Computed values

Formula, Space group, System, Functional, Remark, Result
Al2O3 on (0001) GaN, -, Al atom (bonded to 4 O at 1.81 to 1.95 Å and 1 N at 1.94 Å; 1.0 Å into the amorphous Al2O3 from the interface at the N face (000-1) of GaN) in a stack, PBEsol ΔSCF on HSE06 geometries, atoms' shifts narrowly missed their lab check; one small model of the interface; the glass has partly ordered; the frozen core made Al's shifts 12% off in test molecules, Al 2p chemical shift from the average binding energy in the bulk-like region of the amorphous Al2O3 0.00 eV; initial-state Al 2p core-level shift with respect to the average line position inside the a-Al2O3 0.26 eV; total minus initial-state Al 2p core-level shift (both relative to the mean line inside the amorphous Al2O3) -0.26 eV
GaInO4Zn, "P2/m, no. 10", "pair made of an Al dopant on a Ga site and a Li dopant on a Zn site, Ga and Zn ordered in rows, charge -1, atom: Al with 5 O at 1.80 to 1.98 Å, part of the defect", PBEsol ΔSCF on r²SCAN geometries, "such values missed their lab check, which had only other elements", Al 2p binding energy minus that of aluminum substituting for gallium in charge state 0 -0.45 eV
α-Al2O3, -, "N at an interstitial site, charge -1, atom: Al with 5 O at 1.86 to 2.04 Å and 1 N at 1.89 Å, 1.9 Å from the defect", PBEsol ΔSCF on r²SCAN geometries, "such values missed their lab check, which had only other elements", Al 2p BE shift vs. pristine crystal -0.90 eV
amorphous InGaZn4O7 with an amorphous Al2O3 overlayer, -, Al atom (bonded to 5 O at 1.82 to 1.97 Å; 2.6 Å from the defect's centre; 1.9 Å into the amorphous Al2O3 from the interface) at interstitial H (charge +1; 1.1 Å into the amorphous Al2O3 from the interface) in a stack, PBEsol ΔSCF on HSE06 geometries, atoms' shifts narrowly missed their lab check; one small model of the interface; the frozen core made Al's shifts 12% off in test molecules, "aluminum 2p binding energy minus its average over the interior of the amorphous Al2O3 lacking the defect 0.78 eV; aluminum 2p chemical shift excluding final-state screening, referred to the average photoemission line inside the amorphous Al2O3 film without the defect 0.87 eV; final-state relaxation component of the aluminum 2p photoemission shift from the average line inside the amorphous Al2O3 before the defect is introduced -0.09 eV"
a-Al2O3 on bixbyite-type In2O3(001), -, Al atom (bonded to 4 O at 1.75 to 1.81 Å; 2.1 Å from the defect's centre; 2.0 Å into the amorphous Al2O3 from the interface) at an O vacancy (charge +2; 1.2 Å into the amorphous Al2O3 from the interface) in a stack, PBEsol ΔSCF on HSE06 geometries, atoms' shifts narrowly missed their lab check; one small model of the interface; the frozen core made Al's shifts 12% off in test molecules; not converged with the cell's size, Al 2p binding energy shift with respect to the same atom without the defect 1.03 eV; ΔEB^initial(Al 2p) vs. the same atom without the defect 0.99 eV
non-crystalline Al2O3 on top of a single WSe2 monolayer, -, Al atom (bonded to 5 O at 1.69 to 2.02 Å; 2.4 Å into the amorphous Al2O3 from the interface) in a stack, PBEsol ΔSCF on HSE06+D3(BJ) geometries, atoms' shifts narrowly missed their lab check; one small model of the interface; the frozen core made Al's shifts 12% off in test molecules, Al 2p chemical shift from the average binding energy in the bulk-like region of the amorphous Al2O3 -0.63 eV; initial-state Al 2p core-level shift with respect to the average line position inside the a-Al2O3 -0.57 eV; total minus initial-state Al 2p core-level shift (both relative to the mean line inside the amorphous Al2O3) -0.06 eV
2H-AlN, -, "Se dopant on a N site, charge +1, atom: Al with 3 N at 1.86 Å and 1 Se at 2.34 Å, 2.3 Å from the defect", r²SCAN ΔSCF, "such values missed their lab check, which had only other elements", Al 2p BE shift vs. pristine crystal 0.67 eV; initial-state Al 2p binding-energy shift with respect to the pristine crystal 0.80 eV; final-state term of the Al 2p CLS (referenced to the defect-free bulk) -0.13 eV
Al2SiO5 on (0001) GaN, -, Al atom (bonded to 5 O at 1.75 to 2.06 Å; 4.5 Å into the amorphous Al2SiO5 from the interface at the Ga face (0001) of GaN) in a stack, HSE06 ΔSCF, atoms' shifts narrowly missed their lab check; one small model of the interface; the frozen core made Al's shifts 12% off in test molecules, Al 2p chemical shift from the average binding energy in the bulk-like region of the amorphous Al2SiO5 0.34 eV
amorphous Al2O3 with an amorphous HfO2 overlayer, -, Al atom (bonded to 4 O at 1.75 to 1.77 Å; 2.1 Å into the amorphous Al2O3 from the interface) in a stack, PBEsol ΔSCF on HSE06 geometries, atoms' shifts narrowly missed their lab check; one small model of the interface; the frozen core made Al's shifts 12% off in test molecules, Al 2p chemical shift from the average binding energy in the bulk-like region of the amorphous Al2O3 -0.29 eV; initial-state Al 2p core-level shift with respect to the average line position inside the a-Al2O3 -0.23 eV; total minus initial-state Al 2p core-level shift (both relative to the mean line inside the amorphous Al2O3) -0.06 eV
Si-I, -, "pair made of a substitutional Al dopant and Cu at an interstitial site, charge 0, atom: Al with 1 Cu at 2.37 Å and 4 Si at 2.37 to 2.48 Å, part of the defect", r²SCAN ΔSCF, "such values missed their lab check, which had only other elements; one k-point can split like atoms by about 0.3 eV", Al 2p binding energy minus that of aluminum substituting for silicon in charge state -1 0.64 eV; Al 2p initial-state CLS vs. Al_Si (q = -1) 0.65 eV; final-state relaxation contribution to the Al 2p BE shift (reference: Al on the Si sublattice at charge -1) -0.01 eV
rhombohedral perovskite AlLaO3, -, "pair made of a La-site vacancy and an O-site vacancy, charge -1, atom: Al with 6 O at 1.86 to 1.95 Å, 3.2 Å from the defect", PBEsol ΔSCF on r²SCAN geometries, "such values missed their lab check, which had only other elements", Al 2p BE shift vs. pristine crystal -0.12 eV
amorphous InGaZnO4 with an amorphous Al2O3 overlayer, -, Al atom (bonded to 4 O at 1.74 to 1.81 Å; 3.0 Å from the defect's centre; 1.3 Å into the amorphous Al2O3 from the interface) at an O vacancy (charge +2; 2.0 Å into the amorphous Al2O3 from the interface) in a stack, PBEsol ΔSCF on HSE06 geometries, atoms' shifts narrowly missed their lab check; one small model of the interface; includes a wider rearrangement of the stack; the frozen core made Al's shifts 12% off in test molecules; not converged with the cell's size, Al 2p binding energy shift with respect to the same atom without the defect 0.58 eV; ΔEB^initial(Al 2p) vs. the same atom without the defect 0.59 eV
amorphous SiO2 with an amorphous Al2O3 overlayer, -, Al atom (bonded to 4 O at 1.75 to 1.80 Å; 2.4 Å from the defect's centre; 4.2 Å into the amorphous Al2O3 from the interface) at an O vacancy (charge +2; 4.4 Å into the amorphous Al2O3 from the interface) in a stack, r²SCAN ΔSCF on HSE06 geometries, atoms' shifts narrowly missed their lab check; one small model of the interface; includes a wider rearrangement of the stack; the frozen core made Al's shifts 12% off in test molecules; not converged with the cell's size, Al 2p binding energy shift with respect to the same atom without the defect 2.17 eV
Al2O3 on (0001) Al0.25Ga0.75N, -, Al atom (bonded to 5 O at 1.83 to 1.91 Å; 4.2 Å into the amorphous Al2O3 from the interface at the Ga face (0001) of Al0.25Ga0.75N) in a stack, r²SCAN ΔSCF on HSE06 geometries, atoms' shifts narrowly missed their lab check; one small model of the interface; the glass has partly ordered; the frozen core made Al's shifts 12% off in test molecules; includes this model's interface dipole, Al 2p binding energy shift relative to the average inside the Al0.25Ga0.75N layer 1.04 eV
amorphous Al2O3 on amorphous In3GaZn2O8, -, Al atom (bonded to 5 O at 1.79 to 1.98 Å; 0.8 Å into the amorphous Al2O3 from the interface) in a stack, PBEsol ΔSCF on HSE06 geometries, atoms' shifts narrowly missed their lab check; one small model of the interface; the frozen core made Al's shifts 12% off in test molecules, Al 2p chemical shift from the average binding energy in the bulk-like region of the amorphous Al2O3 0.24 eV; initial-state Al 2p core-level shift with respect to the average line position inside the a-Al2O3 0.42 eV; total minus initial-state Al 2p core-level shift (both relative to the mean line inside the amorphous Al2O3) -0.18 eV
amorphous InGa3Zn2O8 with an amorphous Al2O3 overlayer, -, Al atom (bonded to 5 O at 1.75 to 2.07 Å; 2.2 Å from the defect's centre; 2.9 Å into the amorphous Al2O3 from the interface) at an O vacancy (charge +2; 5.2 Å into the amorphous Al2O3 from the interface) in a stack, HSE06 ΔSCF, atoms' shifts narrowly missed their lab check; one small model of the interface; the frozen core made Al's shifts 12% off in test molecules, aluminum 2p binding energy minus its average over the interior of the amorphous Al2O3 lacking the defect 1.29 eV